crystal & system & method & remark & ΔE of reaction with adsorbates at infinite separation [eV] \\
\hline
Mo(acac)2* → Mo(CH$_{3}$C(O)CHC(CH$_{2}$)O)(acac)* + H* on Mo(321) & acac: acetylacetonate & RPBE//rev-vdW-DF2 & this method puts whole depositions too far uphill & -0.78 \\